| Formula | Space group | System | Method | Remark | Result |
|---|---|---|---|---|---|
| Cu3In2AlO6 | P-3m1 | +0.5% biaxial strain in the (10-10) plane | SevenNet-l3i5 (machine-learned potential) | - | strain energy per atom 0.551 meV per atom; average in-plane stress (tensile positive) 1.373 GPa |
| In2AlAs2Sb | Imm2 | +2.4% uniaxial strain along [001] | r²SCAN | - | strain energy per atom 2.853 meV per atom; uniaxial stress σ (positive in tension) 1.366 GPa |
| Zn4S3Se | #156 | +1.5% equibiaxial strain in (0001) | PBEsol | - | strain energy per atom 3.791 meV per atom; average in-plane stress (tensile positive) 2.147 GPa |
| Pb2SeTe | Pm | -1.5% biaxial strain in the (010) plane | r²SCAN | doubtful | strain energy per atom 3.487 meV per atom |
| Ba2CuO2Cl | #166 | +1% equibiaxial strain in (0001) | PET-OMat-S (machine-learned potential) | - | strain energy per atom 1.257 meV per atom; average in-plane stress (tensile positive) 0.765 GPa |
| HfZrNbSe6 | - | nanosheet, in-plane strain: -0.75%, biaxial | PET-OMAD-S (machine-learned potential) | - | strain energy per atom 0.976 meV per atom; mean in-plane 2D stress (positive = tensile) -0.568 N/m |
| tausonite (SrTiO3) | - | +0.8% equibiaxial strain in (110) | MS2 | - | strain energy per atom 1.545 meV per atom; average in-plane stress (tensile positive) 2.980 GPa |
| alpha-alane (AlH3) | - | -2.25% equibiaxial strain in (10-10) | revPBE | - | strain energy per atom 4.500 meV per atom; average in-plane stress (tensile positive) -2.394 GPa |
| Ge5Si7 | #8 | -0.5% equibiaxial strain in (001) | MACE-MPA-0 (machine-learned potential) | - | strain energy per atom 0.435 meV per atom; average in-plane stress (tensile positive) -0.649 GPa |
| K3TaNb2O9 | #123 | applied [001]–[110] shear of +2.25% | PBEsol | - | strain energy per atom 1.924 meV per atom; shearing stress 2.170 GPa |
| HfSTe | - | nanosheet, in-plane strain: +1.2%, biaxial | MACE-MPA-0 (machine-learned potential) | - | strain energy per atom 2.297 meV per atom; mean in-plane 2D stress (positive = tensile) 0.712 N/m |
| Sn4SSeTe2 | P2/m | +1.5% biaxial strain in the (001) plane | PET-OMAD-S (machine-learned potential) | - | strain energy per atom 2.326 meV per atom; average in-plane stress (tensile positive) 0.849 GPa |
| InGaPSb | #156 | biaxially strained by +2.4% in the (0001) plane, cell otherwise fixed | PBE | - | strain energy per atom 11.91 meV per atom; average in-plane stress (tensile positive) 2.735 GPa |
| TiTa2W3 | #10 | -1.2% equibiaxial strain in (100) | EAM (force field) | - | strain energy per atom 6.342 meV per atom; average in-plane stress (tensile positive) -5.101 GPa |
| Sn2SeTe | #38 | -1.5% equibiaxial strain in (001) | rev-vdW-DF2 | - | strain energy per atom 5.386 meV per atom; average in-plane stress (tensile positive) -1.929 GPa |
| wurtzite ZnO | - | +0.8% [1-100] uniaxial strain | MACE-MPA-0 (machine-learned potential) | - | strain energy per atom 0.283 meV per atom; uniaxial stress σ (positive in tension) 0.915 GPa |